compound	functional	remark	site-to-site standard deviation of the lowest single-hop migration barrier of Cl in charge state +1 [eV]
Cl on O's site in amorphous InGaZnO4 (cooled at 3 K/ps)	DFT (r2SCAN)	a learned potential made the glass; not checked against measurements; a lower hop is often missed; one hop doesn't show how mobile it is; the sites that gave a value needn't be typical	0.85